Q: What does B3LYP-D4/C-PCM with 12 explicit outer waters give for [Ru(C$_{2}$H$_{6}$NO)(C$_{2}$H$_{7}$NO)(H$_{2}$O)$_{2}$]2+ (solvent: water) (octahedral, doublet, ligand bound by 1 alcohol O, 1 alcohol OH and 2 amine N, protonated at coordinated alcohol O; ligand, in any protonation state: ethanolamine)?
A: The mean bond length from Ru to the ligand's alcohol O is 1.951 Å, the average distance from ruthenium to the coordinated amino nitrogen is 2.080 Å, the mean Ru–OH(alcohol) bond length is 2.138 Å, the d$_{avg}$(Ru–OH₂) is 2.098 Å, the number of hydrogen bonds donated to outer-sphere water molecules is 8 and the number of H-bonds accepted from outer-shell waters is 2.